| compound | system | functional | remark | result |
|---|---|---|---|---|
| water interstitial (H2O or 2 OH) in a-InGaZnO$_4$ (low density, 5.24 g cm⁻³) | at a site beside a void where it rests at charge 0 as two hydroxyls, with O bonded to Zn at 1.99 Å, Zn at 2.04 Å, In at 2.25 Å, and O bonded to Zn at 2.02 Å, In at 2.18 Å, Fermi level at the conduction band minimum, against water vapour | HISS | a learned potential made the glass; not checked against measurements, and a related check on crystals missed; without dispersion; one site in one model | formation energy (charge 0) -1.02 eV |
| Ru(CH$_2$CHCHCH) adsorbed on Ru(0001) with an O precoverage of 11.8 nm⁻² | 1.02 nm² cell | RPBE//rev-vdW-DF2 | the same calculation in rev-vdW-DF2 missed its lab check on clean surfaces | formation energy (against Ru(s), CH4(g) and H2(g)) 6.75 eV |
| SiH$_2$N(CH$_3$)$_2$ adsorbed on the Si-terminated NbSi$_2$(10$\bar{1}$2) surface | - | RPBE//rev-vdW-DF2 | the same calculation in rev-vdW-DF2 missed its lab check | formation energy (against CH4(g), NH3(g), SiH4(g) and H2(g)) 1.41 eV |
| Rh(EtCp) adsorbed on Rh(111) | - | optB88-vdW//rev-vdW-DF2 | the same calculation in rev-vdW-DF2 missed its lab check | formation energy (against Rh(s), CH4(g) and H2(g)) 5.88 eV |
| self-trapped holes (a peroxide at charge +2) in amorphous In-Ga oxide (In:Ga = 1:2) | on atoms within a few Å of an O site at the top of the valence band, originally bonded to Ga at 1.81 Å, Ga at 1.86 Å, Fermi level at the conduction band minimum, against the perfect film | HISS | a learned potential made the glass; not checked against measurements, and a related check on crystals missed; one site in one model | formation energy (charge +2) 4.55 eV |
| substitutional Cl on the O site in amorphous Ga-Zn-O (Ga:Zn = 5:1) | at an O site originally bonded to Ga at 1.83 Å, Ga at 1.84 Å, Ga at 1.92 Å, Fermi level at the conduction band minimum, against ½Cl2 and ½O2 | DD-PBE0 | a learned potential made the glass; not checked against measurements; one site in one model; the ion has left its site, so it's more like an interstitial near a neutral vacancy | formation energy (charge -1) 3.79 eV |
| CHCC(ads) on NiAl(110) with Al/Ni termination | - | r2SCAN+rVV10//rev-vdW-DF2 | the same calculation in rev-vdW-DF2 missed its lab check | formation energy (against CH4(g) and H2(g)) 5.41 eV |
| H_i in a-In-Ga-Zn-O (In:Ga:Zn = 4:1:1) | mean over sites, Fermi level at the conduction band minimum, against ½H2 | HSE06 (relaxed in HSE06) | a learned potential made the glass; not checked against measurements; some of its traps are shallow in r2SCAN, and may ionise in a larger cell | formation energy (charge -1) 0.77 eV |
| HCO adsorbed on Co/Si-terminated CoSi(100) precovered with 13.7 Si per nm² | 1.17 nm² cell | optB88-vdW//rev-vdW-DF2 | the same calculation in rev-vdW-DF2 missed its lab check on clean surfaces; the surface itself rearranges | formation energy (against CH4(g), H2O(g) and H2(g)) 0.68 eV |
| Cp adsorbed on Mo(321) | - | RPBE//rev-vdW-DF2 | the same calculation in rev-vdW-DF2 missed its lab check | formation energy (against CH4(g) and H2(g)) 4.66 eV |
| F_i in a-In-Ga-Zn-O (In:Ga:Zn = 1:4:1) | at a site where it rests at charge -1 as a fluoride ion, with F bonded to Ga at 2.02 Å, In at 2.11 Å, Fermi level at the conduction band minimum, against ½F2 | HISS | a learned potential made the glass; not checked against measurements; one site in one model | formation energy (charge -1) -4.14 eV |
| O vacancy in the vicinity of the a-InGaZnO$_4$/a-HfO$_2$ interface | 5.1 Å into the amorphous InGaZnO4 from interface 1, at a site bonded to 2 Ga + 1 In + 1 Zn, Fermi level at the VBM of amorphous InGaZnO4, against O2 molecules | HISS | one site in one model; the defect moves or rebonds away from this site; not converged with the cell's size; a lower structure may be missing; not checked against measurements | formation energy (charge +2) -3.49 eV |
| CH$_3$C(CH)O(ads) on NiSi(111) with Ni/Si termination | - | r2SCAN+rVV10//rev-vdW-DF2 | the same calculation in rev-vdW-DF2 missed its lab check | formation energy (against CH4(g), H2O(g) and H2(g)) 1.74 eV |
| hydrogen interstitial near the heterointerface of an amorphous Al$_2$O$_3$ film on amorphous InGa$_3$Zn$_2$O$_8$ | 0.6 Å into the amorphous InGa3Zn2O8 from interface 1, bonded to 1 O at charge +1, bonded to 1 Ga + 1 Zn at charge -1, Fermi level at the VBM of amorphous InGa3Zn2O8, against H2 molecules | HISS | one site in one model; not checked against measurements | formation energy (charge +1) -4.44 eV |
| O vacancy in the vicinity of the a-SiO$_2$/a-Al$_2$O$_3$ interface | 1.4 Å into the amorphous SiO2 from interface 2, at a site bonded to 1 Al + 1 Si, Fermi level at the VBM of amorphous Al2O3, against O2 molecules | HISS | one site in one model; not checked against measurements | formation energy (charge +2) -1.65 eV |
| Ir(PF3) adsorbed on Si-terminated IrSi(011) (axes b < a < c) | - | optB88-vdW//rev-vdW-DF2 | the same calculation in rev-vdW-DF2 missed its lab check | formation energy (against Ir(s), HF(g), PH3(g) and H2(g)) -2.58 eV |
| NiOCp adsorbed on Ni(111) | - | rev-vdW-DF2 | this method missed its lab check | formation energy (against Ni(s), CH4(g), H2O(g) and H2(g)) 5.21 eV |
| N$_2$ as a molecular interstitial in an amorphous In$_2$O$_3$ matrix | at a site beside a void where it rests at charge 0 as an N2 molecule, with N bonded to no metal, and N bonded to no metal, Fermi level at the conduction band minimum, against N2 gas | DFT (r2SCAN) | a learned potential made the glass; not checked against measurements; without dispersion; one site in one model | formation energy (charge 0) 1.12 eV |
| Hf(N(CH$_3$)$_2$)2 adspecies on the (100) surface of Hf/N-terminated HfN | - | RPBE//rev-vdW-DF2 | the same calculation in rev-vdW-DF2 missed its lab check; the program warned about an electronic state | formation energy (against Hf(s), CH4(g), NH3(g) and H2(g)) 3.84 eV |
| substitutional N on the O site in amorphous In-Ga-O (In:Ga = 2:1) | at an O site originally bonded to Ga at 1.81 Å, In at 2.14 Å, In at 2.28 Å, Fermi level at the conduction band minimum, against ½N2 and ½O2 | HSE06 (relaxed in HSE06) | a learned potential made the glass; not checked against measurements, and a related check on crystals missed; one site in one model | formation energy (charge +1) 5.37 eV; formation energy (charge 0) 4.40 eV; formation energy (charge -1) 4.06 eV |
| CH3C(O)CC(CH2)O adsorbed on Ir(211) | - | r2SCAN+rVV10//rev-vdW-DF2 | the same calculation in rev-vdW-DF2 missed its lab check | formation energy (against CH4(g), H2O(g) and H2(g)) 4.57 eV |
| AlHCl* on γ-TiAl(110) with Al termination | - | rev-vdW-DF2 | this method missed its lab check; some starts fell apart, so it may be short-lived | formation energy (against Al(s) and HCl(g)) -1.99 eV |
| CH$_3$CO adsorbed on the W(110) surface | - | optB88-vdW//rev-vdW-DF2 | the same calculation in rev-vdW-DF2 missed its lab check | formation energy (against CH4(g), H2O(g) and H2(g)) 0.37 eV |
| SiH$_2$I on the Si/Ti-terminated C54 TiSi$_2$(131) surface (a < b < c setting) | - | rev-vdW-DF2 | this method missed its lab check | formation energy (against SiH4(g), HI(g) and H2(g)) -2.64 eV |